Crystal & Case & Functional & Remark & Initial mean ICOHP of intact Si–Si backbonds, surface Si later bonded to 1 added I [eV] & Final-state average ICOHP of the unbroken back bonds to Si of surface Si atoms having 1 added I neighbours [eV] \\
\hline
Si(110), with one H on each top Si atom, after replacing 4.8 H per nm² by I & 1.25 nm² cell & r2SCAN+rVV10 & from a provisional projection & -5.56 & -5.57 \\